DFT results

We ran r2SCAN on the (101) surface of molybdenum borosilicide (I4/mcm) (terminated by a half layer of Mo over Si and, on the other side, terminated by a half layer of Mo over B) and found that its average surface formation energy is 3.17 J m⁻² and its mean tensile surface stress averaged over in-plane directions is 2.7 N/m.

We ran r2SCAN on the (10-12) surface of LaCuZnP2 (P3m1) (ending in P over Zn and, on the other side, ending in P over LaCu) and found that its average surface formation energy is 0.71 J m⁻² and its mean tensile surface stress averaged over in-plane directions is -0.1 N/m.